Computed values

With RPBE//rev-vdW-DF2, we obtain for the elementary step N2H4* + Cl* ⟶ NH2NH* + HCl* on Cl-precovered Mo(110) at 5.3 Cl per nm² (1.12 nm² cell) (remark: an adsorbed state may be short-lived; the layer rearranges into a higher form than its reference, and a lower one may exist) a reverse barrier referenced to the products adsorbed separately of 0.26 eV.

With PBEsol ΔSCF on r2SCAN+rVV10 geometries, we obtain for an O atom (bonded to C, and to Ta of the surface; accepting an H bond from O) of intact adsorbed acetylacetone (enol) on uncovered, distorted (100) face of TaN in its cubic phase (coverage 0.65 per nm²) (remark: not checked against measurements; the thin slab distorts; the surface is metastable, as it has a lower form; the slab is probably too thin, so it may be 0.4 eV off; at best metastable, as a reacted form is lower) a core-level O 1s binding-energy shift (relative to O bonded to C in gaseous Hacac, after adding the adsorbate-free surface's work function) of -2.00 eV.